According to r2SCAN, YIn6GaN8 [P3m1] has an atomic volume of 15.4 Å^3/atom.

According to PBEsol, NiGe3Se2Te2 [#8] (on the lattice of SnGe3Se2Te2) has a ⟨dNN⟩ of 2.546 Å and an average distance from the Ni site to its 6 nearest neighbors of 2.782 Å.

At the CHGNet 0.3.0+D3(BJ) (machine-learned potential) level, InGa3P3As [#160] (-1.5% biaxial strain in the (0001) plane) shows a frequency of the lowest Γ-point optical mode (negative values denote imaginary frequencies) of 28.03 cm-1.

According to HSE12, Hg3Cd3SeTe5 [#156] has a calculated minimum vertical band gap of 0.435 eV.

At the DD-r²SCANH level, AlS [#12] shows a calculated energy band gap of 2.76 eV.

According to PBEsol, Cd3Zn3S2Te4 [#8] (+1.5% biaxial strain in the (001) plane) has a frequency of the lowest Γ-point optical mode (negative values denote imaginary frequencies) of 23.65 cm-1.

According to PET-OMat-S (machine-learned potential), PtPd2 [Cmcm] (remark: without LO-TO splitting) has a highest Γ-point phonon frequency of 207 cm-1.

At the rVV10 level, SnSiSSe3 [#156] shows an elastic stiffness constant C13 of 15.70 GPa, an elastic stiffness constant C33 of 34.52 GPa, an elastic stiffness constant C44 of 9.34 GPa and a Hill-averaged Poisson ratio of 0.269.